{"formula": "bare Si(100), with buckled dimers (p(2×2))", "case": "surface Si atom (bonded to 3 Si, and to C of the adsorbate; 0.5 Å below the adsorbate-free surface's top heavy atom) beside reacted W(CO)6 (split into C5O5W (on Si) and CO (on Si)), coverage 0.85 per nm²", "xc": "r2SCAN on r2SCAN+rVV10 geometries", "remark": "other products may be lower", "initial-state Bader charge of Si (no core hole) [e]": 0.17, "Q_Bader of Si (final state, incl. core-hole charge) [e]": -0.37}
{"formula": "α-cristobalite SiO2(101) with 4.9 single silanols per nm²", "case": "Si atom (in H3OSi; bonded to 2 H and O, and to O of the surface) of the adsorbed product of the step O-SiH2I* + H2O → O-SiH2(OH)* + HI (earlier: SiH2I2 binds at O-H and loses I as HI), coverage 0.61 per nm²", "xc": "r2SCAN on r2SCAN+rVV10 geometries", "remark": "the product may have lower forms", "initial-state Bader charge of Si (no core hole) [e]": 2.94, "Q_Bader of Si (final state, incl. core-hole charge) [e]": 2.62, "screening electrons gained by the adsorbate with the core hole (Bader count, which overstates charge transfer)": 0.23}
{"formula": "beta-Si₃N₄", "sg": "P6₃/m", "case": "Si-site Ir, charge +1, atom: Si with 4 N at 1.70 to 1.76 Å, 2.9 Å from the defect", "xc": "r2SCAN meta-GGA", "ground-state partial charge on silicon from Bader analysis [e]": 3.08, "Bader charge difference Δq of Si (defective minus pristine crystal) [e]": 0.00}
{"formula": "pristine CoSi₂(111) terminated by a complete Si–Co–Si triple layer", "case": "surface Si atom (bonded to 3 Co and 2 Si, and to S of the adsorbate; level with the adsorbate-free surface's top heavy atom) beside intact adsorbed COS, surface concentration Γ = 0.91 nm⁻²", "xc": "r2SCAN on r2SCAN+rVV10 geometries", "remark": "at best metastable, as a reacted form is lower", "initial-state Bader charge of Si (no core hole) [e]": 0.95, "Q_Bader of Si (final state, incl. core-hole charge) [e]": -0.06}
{"formula": "gaseous silicon tetraiodide (SiI4)", "case": "Si atom (bonded to 4 I), isolated molecular species", "xc": "r2SCAN on r2SCAN+rVV10 geometries", "initial-state Bader charge of Si (no core hole) [e]": 1.93, "Q_Bader of Si (final state, incl. core-hole charge) [e]": 0.39}
{"formula": "bare W(110)", "case": "Si atom (in ClSi; bonded to Cl, and to 3 W of the surface) of the adsorbed product of the step SiH2Cl2 → SiH2Cl* + Cl*, coverage 0.88 per nm²", "xc": "r2SCAN on r2SCAN+rVV10 geometries", "remark": "the product may have lower forms", "initial-state Bader charge of Si (no core hole) [e]": 1.11, "Q_Bader of Si (final state, incl. core-hole charge) [e]": 0.25, "screening electrons gained by the adsorbate with the core hole (Bader count, which overstates charge transfer)": 1.62}
{"formula": "Ti2AlC", "sg": "P63/mmc", "case": "Si migration by the vacancy mechanism, on Al's site, paired with a vacancy of Al", "xc": "r2SCAN meta-GGA", "net atomic charge of Si from Bader analysis, lowest-energy state [e]": -1.54, "Si magnetic moment in the lowest-energy configuration [μ_B]": 0.0, "relaxation volume Ω_rel of the lowest-energy state [Å³]": -4.5, "shortest Si–Ti interatomic distance in the most stable configuration [Å]": 2.81, "shortest Si–Al interatomic distance in the most stable configuration [Å]": 3.03}
{"formula": "RuAl(110) (clean surface)", "case": "Si atom (in F3Si; bonded to 3 F, and to Ru of the surface) of reacted SiF4 (split into F3Si (on Ru) and F (on Al and Ru)), surface concentration Γ = 1.00 nm⁻²", "xc": "r2SCAN on r2SCAN+rVV10 geometries", "remark": "other products may be lower", "initial-state Bader charge of Si (no core hole) [e]": 2.45, "Q_Bader of Si (final state, incl. core-hole charge) [e]": 2.15, "screening electrons gained by the adsorbate with the core hole (Bader count, which overstates charge transfer)": 1.07}
{"formula": "sinoite (Si₂N₂O)", "case": "Si-site Bi, in the q = +1 charge state", "xc": "r2SCAN meta-GGA", "net Bader charge of one silicon atom located 3.3 Å from the centre of the defect [e]": 3.13, "net Bader charge of one nitrogen atom located 3.6 Å from the centre of the defect [e]": -2.31}
{"formula": "bare (010) surface of NiSi (space group Pnma, b < a and b < c)", "case": "surface Si atom (bonded to 4 Ni and Si, and to N of the adsorbate; 0.2 Å above the adsorbate-free surface's top heavy atom) beside intact adsorbed NH2, surface concentration Γ = 0.89 nm⁻²", "xc": "r2SCAN on r2SCAN+rVV10 geometries", "remark": "the thin slab distorts; the surface is metastable, as it has a lower form", "initial-state Bader charge of Si (no core hole) [e]": 1.09, "Q_Bader of Si (final state, incl. core-hole charge) [e]": 0.41}
{"formula": "hydroxylated (1̄11) surface of monoclinic ZrO₂ with 4.5 bridging OH groups per nm²", "case": "Si atom (in Cl3Si; bonded to 3 Cl, and to O of the surface) of the adsorbed product of the step O-H* + SiCl4 → O-SiCl3* + HCl, surface concentration Γ = 0.75 nm⁻²", "xc": "r2SCAN on r2SCAN+rVV10 geometries", "remark": "the product may have lower forms", "initial-state Bader charge of Si (no core hole) [e]": 2.98, "Q_Bader of Si (final state, incl. core-hole charge) [e]": 2.60, "screening electrons gained by the adsorbate with the core hole (Bader count, which overstates charge transfer)": 0.34}
{"formula": "4H-SiC", "sg": "P6₃mc", "case": "complex formed by C-site P and an interstitial H atom, polytype 4H, defect charge 0, C position with 4-fold Si coordination at 1.89 Å", "xc": "r2SCAN meta-GGA", "net Bader charge of one silicon atom located 0.3 Å from the centre of the defect [e]": 2.74, "mean QTAIM charge q(C) of 3 atoms 1.9 Å from the centre of the defect [e]": -2.71, "mean QTAIM charge q(Si) of 2 atoms 3.0 Å from the centre of the defect [e]": 2.74, "net Bader charge of one silicon atom located 3.1 Å from the centre of the defect [e]": 2.73, "mean QTAIM charge q(Si) of 2 atoms 3.3 Å from the centre of the defect [e]": 2.66, "net Bader charge of one silicon atom located 3.4 Å from the centre of the defect [e]": 2.68}